Computed values

Within DFT (r2SCAN), LaAuZn [P63/mmc, No. 194] is found to have a volume per atom of 23 A^3/atom.